DFT results

[r2SCAN meta-GGA] Ru (P63/mmc, no. 194), Re solute atom at an Ru lattice site near the I2 SF on (0001) (remark: not checked against measurements; the reference site may not be converged): ΔE_seg (site adjacent to the fault plane, nearest position, negative = segregation favored) = 0.024 eV, segregation energy at the lowest-energy site near the fault (negative = bound) = -0.022 eV